DFT results

Within DFT-HSE06, the (110) kesterite Cu₂BeSnSe₄ surface (top layer Se, then CuBe, from the bulk band edges) is found to have an electron affinity of 5.01 eV.
The (512) surface of Ba3SrCa2Te6 [C2/m] (ending in BaCaTe2 (out of Ba3SrCa2Te6) over Ba2Ca2Te4 (out of Ba3SrCa2Te6) and Ba3SrCa2Te6, from the bulk band edges) was studied in r2SCAN+rVV10, where its electron affinity equals 2.74 eV.
Within r2SCAN+U, the (100) surface of MnSb2O4 [P42/mbc] (ending in SbO2 over Sb, from the bulk band edges) is found to have an electron affinity of 3.94 eV.
the (001) KAgF₄ surface [I4/mcm] (top layer half a layer of Ag, then 2 F, from the bulk band edges) was studied in DFT-HSE06, where its electron affinity equals 6.86 eV.
Within DFT-r2SCAN, the (010) Ag₃F₈ surface [P2₁/c] (top layer F, then Ag and F, from the bulk band edges) is found to have an electron affinity of 8.78 eV.
Within DFT-r2SCAN, the (112) BaSr₂AlO₄F surface [I4/mcm] (top layer half a layer of Ba₂Sr₂O₂, then 2 O, from the bulk band edges) is found to have an electron affinity of -2.30 eV.
Within DFT-HSE06, the (100) HfGe₂O₆ surface [C2/c] (top layer O, then Ge, O and O, from the bulk band edges) is found to have an electron affinity of 3.46 eV.
Within DFT-HSE06, the (11-20) surface of 21R-SiC [R3m] (ending in SiC over SiC, from the bulk band edges) is found to have an electron affinity of 3.77 eV. When SiC (phase not stated) is measured, the electron affinity is 4 eV.
the (101̄0) Ba₃Hf₂TiO₉ surface [P3̄m1] (top layer half a layer of O, then BaTiO, from the bulk band edges) was studied in DFT-r2SCAN, where its electron affinity equals 2.95 eV.
Within r2SCAN+U, the (120) betaII-Li₂FeSiO₄ surface (top layer Li, then FeO, half a layer of O and LiO, from the bulk band edges) is found to have an electron affinity of 1.29 eV.
The (1110) surface of Mg4CdS5 [I-4m2] (ending in Mg4CdS5 over Mg4CdS5, from the bulk band edges) was studied in DFT-HSE06, where its electron affinity equals 3.25 eV.
the (110) monoclinic ZnSiO₃ pyroxene surface (top layer O, then Zn, from the bulk band edges) was studied in DFT-r2SCAN, where its electron affinity equals 4.09 eV.
the (011̄5) alpha-AgGaO₂ surface [R3̄m] (top layer half a layer of Ag, then O, from the bulk band edges) was studied in DFT-r2SCAN, where its electron affinity equals 3.87 eV.
the (001) β′-MoO₃ surface [P2₁/c] (top layer half a layer of O, then Mo₂O₃, O, O, Mo₂O₃ and 4 O, from the bulk band edges) was studied in DFT-r2SCAN, where its electron affinity equals 6.23 eV. In experiments on MoO3 (Pnma), the electron affinity is 6.4 eV.
the (100) ordered Cd₀.₅Zn₀.₅Se surface [P4̄m2] (top layer ZnSe, then CdSe, from the bulk band edges) was studied in DFT-HSE06, where its electron affinity equals 4.42 eV.
the (100) clinopyroxene NaGe₂VO₆ surface (top layer half a layer of NaV, then O, from the bulk band edges) was studied in r2SCAN+U, where its electron affinity equals 2.09 eV.
the (101) FePdTeO₆ surface [P4₂nm] (top layer O, then Pd, from the bulk band edges) was studied in DFT-r2SCAN, where its electron affinity equals 5.71 eV.
The (10-1) surface of CaBiCuSe3 [P21/m] (ending in Ca over Se, from the bulk band edges) was studied in r2SCAN+rVV10, where its electron affinity equals 2.44 eV.
Within DFT-r2SCAN, the (110) ordered Hf₀.₈₇₅Zr₀.₁₂₅O₂ surface [P1] (top layer 4 O, then 2 O and HfZr, from the bulk band edges) is found to have an electron affinity of 1.52 eV.
the (0001) Sr₆GaN₅ surface [P6₃/mcm] (top layer half a layer of Sr, then GaN₃, from the bulk band edges) was studied in DFT-r2SCAN (remark: The ionisation energy lies outside the usual range, so it may be wrong), where its electron affinity equals 0.93 eV.
The (010) surface of Cd4Te3Se [Pmm2] (ending in CdTe over CdTe and CdSe, from the bulk band edges) was studied in DFT-HSE06, where its electron affinity equals 4.32 eV.
Within DFT-HSE06, the (010) surface of Bi3AlO6 [Cmc21] (ending in 2 O over O, from the bulk band edges) is found to have an electron affinity of 3.07 eV.
Within DFT-HSE06, the (001) Y₄N₂Te₂Se surface [C2/m] (top layer Te, then Y, from the bulk band edges) is found to have an electron affinity of 4.63 eV.
Within r2SCAN+rVV10, the (100) KCaBr₃ surface [Pnma] (top layer 2 Br, then K, from the bulk band edges) is found to have an electron affinity of 2.18 eV.
the (010) Cu₂ZnSiSeS₃ surface [Cm] (top layer CuS, then ZnSiSeS, from the bulk band edges) was studied in DFT-r2SCAN, where its electron affinity equals 4.11 eV.
A (010)-oriented surface of pavonite (AgBi₃S₅) (top layer AgBi₃S₅, then AgBi₃S₅, from the bulk band edges) was studied in DFT-HSE06, where its electron affinity equals 4.10 eV.
The (010) surface of BaSn2S5 [Pccn] (ending in BaS over S, from the bulk band edges) was studied in r2SCAN+rVV10, where its electron affinity equals 2.91 eV.
the (112̄2) CdI2-type TiCl₂ surface (top layer half a layer of Cl, then Ti, 2 Cl and Ti, from the bulk band edges) was studied in DFT-HSE06, where its electron affinity equals 2.55 eV.
the (110) K₂NaMoF₆ surface [Fm3̄m] (top layer 2 F, then K₂NaMoF₂, from the bulk band edges) was studied in DFT-HSE06, where its electron affinity equals 1.20 eV.
the (100) columbite CuNb₂O₆ surface (top layer half a layer of Cu, then O, from the bulk band edges) was studied in DFT-HSE06, where its electron affinity equals 4.27 eV.
Within DFT-r2SCAN, the (010) Zn₂SiO₄-IV surface (top layer O, then Zn, from the bulk band edges) is found to have an electron affinity of 4.67 eV.
Within DFT-HSE06, the (110) surface of PdP2 [C2/c] (ending in half a plane of Pd over P, from the bulk band edges) is found to have an electron affinity of 4.19 eV.